DFT results

## Al$_5$Co$_2$MnPtAu in #6
DFT (PBEsol) results
mean distance from the Au site to its 14 nearest neighbours: 2.828 Å